First-principles data

When the initial uptake of Ge2H6 with no inhibitor on clean germanium (100) with p(2×2) buckled dimers versus amorphous SiO$_2$ with OH groups at a density of 4.1 nm⁻² (precursor at 10 Pa) is calculated with transition-state theory on optB88-vdW//r2SCAN+rVV10 (no better than guessing on published processes) (remark: r2SCAN+rVV10 missed its lab check on sticking probabilities; first steps on ideal surfaces, not a film's selectivity; one patch of a glass that a learned potential made; the slab has a lower form; this approach missed its lab check on selectivity; uptake on bare Ge is rough), the log10 uptake rate ratio (bare Ge to SiO$_2$) at 400 °C is 7.0 and the log10 uptake rate ratio (bare Ge to SiO$_2$) at 500 °C is 5.7. We ran transition-state theory on optB88-vdW//r2SCAN+rVV10 on the reaction Ru(dmpd)2 → Ru(dmpd)* + dmpd* (Ru(dmpd)2 = bis(2,4-dimethylpentadienyl)ruthenium) at a full inhibitor layer of aniline (bound by aniline → C6H6N* + ½ H2; 5.4 per nm²), less one molecule per cell, on bare (111) face of copper (1.48 nm² cell, gas at 10 Pa) (remark: not checked against measurements; a surface atom is drawn up, over an unknown barrier; from a constrained structure, not a true saddle; the inhibitors move aside, over an unknown barrier; with estimated vibrations) and found that its log10 of the rate constant from the adsorbed state in s⁻¹ at 250 °C is -15.5. We ran rev-vdW-DF2//r2SCAN+rVV10 on the reaction [C2H6N]* + HfCl4 → Cl* + [C2H6N]HfCl3 at a full inhibitor layer of bis(dimethylamino)dimethylsilane (bound by SiMe2(NMe2)2 → SiC4H12N* + C2H6N*; 1.3 per nm²) on bare cubic-phase TaN(100) with a distortion (1.54 nm² cell) (remark: not checked against measurements; from a constrained structure, not a true saddle; its electronic state is in doubt; the ideal slab's distortion is peculiar to this cell; the true top may be higher) and found that its saddle-point energy relative to the isolated reactants is -0.18 eV and its activation barrier from the adsorbed state is 1.13 eV. When the reaction [C3H7O]* + Ru(tmm)(CO)3 → [C3H7O]Ru(tmm)(CO)2* + CO (Ru(tmm)(CO)3 = tricarbonyl(trimethylenemethane)ruthenium) at a full inhibitor layer of isopropanol (bound by iPrOH → C3H7O* + ½ H2; 5.0 per nm²), less one molecule per cell, on bare TiN(100) surface (1.78 nm² cell) is calculated with rev-vdW-DF2//r2SCAN+rVV10 (remark: not checked against measurements; from a constrained structure, not a true saddle; other bonds change too), the saddle-point energy relative to the isolated reactants is 3.35 eV. When MoCl5 adsorbed on a full inhibitor layer of acetylacetone (enol) (bound by Hacac + OH* → C5H7O2* + H2O; 3.3 per nm²) on OH-terminated amorphous HfO$_2$ (6.7 OH nm⁻²) (1.19 nm² cell, gas at 10 Pa) is calculated with transition-state theory on optB88-vdW//r2SCAN+rVV10 (remark: not checked against measurements; an electron may have moved between the precursor and the surface; one patch of a glass that a learned potential made; the adsorbed precursor is ionized, so this holds only at about one per cell; with estimated vibrations), the log10 θ$_{mol}$,eq (fractional, non-reactive) at 400 °C is -5.1. When the reaction Si-H* + Ru(tmm)(CO)3 → Si-Ru(CO)3(tmm·H)* (Ru(tmm)(CO)3 = tricarbonyl(trimethylenemethane)ruthenium) on 4H-SiC(0001), with one H on each top Si atom (0.98 nm² cell) is calculated with optB88-vdW//r2SCAN+rVV10 (remark: r2SCAN+rVV10 missed its lab check on barriers; on the hexagonally stacked one of this polytype's two terraces), the activation barrier from the adsorbed state is 2.08 eV and the saddle-point energy relative to the isolated reactants is 1.62 eV. We ran r2SCAN+rVV10 on MoCl5 adsorbed on a full inhibitor layer of iodoethane (bound by EtI → C2H5* + I*; 2.6 per nm²) on bare (110) face of molybdenum (1.54 nm² cell) (remark: the inhibitors move aside, over an unknown barrier) and found that its shortest Cl–Mo distance between the molecule and the surface (Cl in the molecule, Mo in the surface) is 2.45 Å, its minimum adsorbate–surface Mo–Mo distance is 2.67 Å, its h(Mo) of the precursor above the uppermost heavy atom of the unperturbed layer is -0.5 Å and its Bader charge of the adsorbate is -1.79 e. When the reaction butanal → butanal* (bound by its C and its O, with one of the surface's OH pulled off it and onto the C in the product's settled form) on OH-terminated amorphous Al$_2$O$_3$ (7.2 OH nm⁻²) (1.11 nm² cell, gas at 10 Pa) is calculated with transition-state theory on rev-vdW-DF2//r2SCAN+rVV10 (remark: this method missed its lab check on sticking probabilities; includes a surface proton's move; one patch of a glass that a learned potential made; the product can fall back, so it assumes a further step that takes 1 s; the slab has a lower form), the log10(net TOF / s⁻¹) at 150 °C, without competing reactions is -6.9, the log10(net TOF / s⁻¹) at 250 °C, without competing reactions is -7.7, the log10(net TOF / s⁻¹) at 350 °C, without competing reactions is -8.8 and the log10(net TOF / s⁻¹) at 450 °C, without competing reactions is -9.7. When tetrakis(dimethylamido)hafnium adsorbed on a full inhibitor layer of aniline (bound by aniline → C6H6N* + H*; 1.4 per nm²) on amorphous SiO$_2$ after drying, with exposed, strained Si and a free OH coverage of 1.4 per nm² (1.45 nm² cell) is calculated with transition-state theory on HSE06-D3(BJ)//r2SCAN+rVV10 (remark: not checked against measurements; one patch of a glass that a learned potential made; the slab has a lower form; with estimated vibrations), the Arrhenius parameter E$_a$ of molecular desorption at 250 °C is 1.72 eV, the common logarithm of k$_{des}$ in s⁻¹ for the molecularly adsorbed species leaving intact at 150 °C is 1.7, the common logarithm of k$_{des}$ in s⁻¹ for the molecularly adsorbed species leaving intact at 250 °C is 5.7 and the common logarithm of k$_{des}$ in s⁻¹ for the molecularly adsorbed species leaving intact at 350 °C is 8.3. When the reaction N-H* + Hf(MeCp)2Me(OMe) → N-Hf(MeCp)2Me* + MeOH (Hf(MeCp)2Me(OMe) = methoxo(methyl)bis(methylcyclopentadienyl)hafnium) on amorphous Si3N4 with 4.3 F and 4.3 NH per nm² (1.16 nm² cell, gas at 10 Pa) is calculated with transition-state theory on r2SCAN+rVV10 (remark: not checked against measurements; its edge-sharing tetrahedra may be unusually reactive; one patch of a glass that a learned potential made; the slab has a lower form; with estimated vibrations), the Arrhenius desorption energy E$_{des}$ of the gaseous product, T = 250 °C is 0.53 eV, the log10(ν$_{des}$ / s⁻¹) of the gaseous product at 250 °C is 16.2 and the log10 of the rate coefficient for desorption of the gaseous product in s⁻¹ at 250 °C is 11.1. We ran r2SCAN+rVV10 on the reaction [C4H9S]* + Ru(EtCp)2 → EtCp* + [C4H9S]Ru(EtCp) (Ru(EtCp)2 = bis(ethylcyclopentadienyl)ruthenium) at a full inhibitor layer of butanethiol (bound by BuSH → C4H9S* + H*; 4.4 per nm²), less one molecule per cell, on bare NiSi(010), in the setting Pnma, whose b is the shortest axis (1.13 nm² cell) (remark: not checked against measurements; the reference layer relaxed to a lower form; the slab has a lower form) and found that its overall reaction energy, separated reactants to separated products is 2.40 eV. We ran optB88-vdW//r2SCAN+rVV10 on the reaction Ru(tmm)(CO)3 → C7H5O3Ru* + H* (by C-H scission; Ru(tmm)(CO)3 = tricarbonyl(trimethylenemethane)ruthenium) at a full inhibitor layer of ethanol (bound by EtOH + OH* → C2H5O* + H2O; 5.7 per nm²) on wurtzite CoO(0001) with 5.7 bridging OH per nm² (a model of cobalt's native oxide) (1.40 nm² cell) (remark: not checked against measurements; an unconfirmed saddle; the inhibitors move aside, over an unknown barrier; this method nearly closes the oxide's gap) and found that its saddle-point energy relative to the isolated reactants is 2.34 eV, its activation barrier from the adsorbed state is 2.84 eV and its change in transition-state energy due to the inhibitor (inhibited − uninhibited, most favorable site on each) is 2.14 eV. We ran transition-state theory on rev-vdW-DF2//r2SCAN+rVV10 on the reaction Ru(cymene)(chd) → Ru(cymene)* + chd (Ru(cymene)(chd) = (1,3-cyclohexadiene)(p-cymene)ruthenium) on amorphous Ta2O5 with 4.7 OH per nm² (1.27 nm² cell, gas at 10 Pa) (remark: this method missed its lab check on sticking probabilities; a lower path may exist; one patch of a glass that a learned potential made; the slab has a lower form; with estimated vibrations) and found that its log10(net TOF / s⁻¹) at 150 °C, without competing reactions is -21.7, its log10(net TOF / s⁻¹) at 250 °C, without competing reactions is -17.6, its log10(net TOF / s⁻¹) at 350 °C, without competing reactions is -14.8 and its log10(net TOF / s⁻¹) at 450 °C, without competing reactions is -12.8. We ran optB88-vdW//r2SCAN+rVV10 on the reaction Mo(C6H6)* + H2 → MoH(C6H6·H)* on amorphous WO3 with 4.1 OH per nm² (a model of tungsten's native oxide), carrying the product of Mo(C6H6)2 → Mo(C6H6)* + C6H6 (1.46 nm² cell) (remark: not checked against measurements; a higher saddle may lie on the way; a lower path may exist; one patch of a glass that a learned potential made; the precursor's own reaction is doubtful; the reference surface relaxed to a lower form; the saddle may be that of another motion; the surface rearranged as it relaxed) and found that its saddle-point energy relative to the isolated reactants is 0.98 eV. When the reaction HfCp2Me2 → C12H15Hf* + H* (by C-H scission; HfCp2Me2 = bis(cyclopentadienyl)dimethylhafnium) at a full inhibitor layer of bis(dimethylamino)dimethylsilane (bound by SiMe2(NMe2)2 → SiC6H17N2* + ½ H2; 1.9 per nm²) on bare (0001) face of ruthenium (1.57 nm² cell, gas at 10 Pa) is calculated with transition-state theory on optB88-vdW//r2SCAN+rVV10 (remark: not checked against measurements; an unconfirmed saddle; assumes that the H is carried off; the inhibitors move aside, over an unknown barrier; with estimated vibrations), the log10(net TOF / s⁻¹) at 150 °C, without competing reactions is -14.0, the log10(net TOF / s⁻¹) at 250 °C, without competing reactions is -12.0 and the log10(net TOF / s⁻¹) at 350 °C, without competing reactions is -10.6. We ran rev-vdW-DF2//r2SCAN+rVV10 on Mo(CO)6 adsorbed on GaN(0001) with 3/4 ML OH and 1/4 ML H$_2$O on the top-layer Ga atoms (1.05 nm² cell) (remark: not checked against measurements; the polar slab has an unscreened field; the slab has a lower form) and found that its adsorption energy for molecular (undissociated) adsorption, negative if favorable is -0.33 eV.